DFT results

LDA run on orthorhombic B₇N₈Sb (Pmm2, No. 25) finished: energy of formation = -0.55 eV per atom